{"compound": "P2O2F4", "space_group": "Cm", "method": "PBE+D3", "total magnetic moment per atom [μB per atom]": 0.00}